Computed values

Formula; Space group; Method; Result
Sr2GaSi3; Pmm2; DFT (r2SCAN); "nearest neighbours (Si–Si) 2.36 Å; nearest neighbours (Ga–Si) 2.41 Å; nearest neighbours (Sr–Si) 3.27 Å"
rubidium ferrite (RbFeO2); Pbca; r2SCAN+U; "nearest neighbours (Fe–O) 1.87 Å; nearest neighbours (Rb–O) 2.83 Å"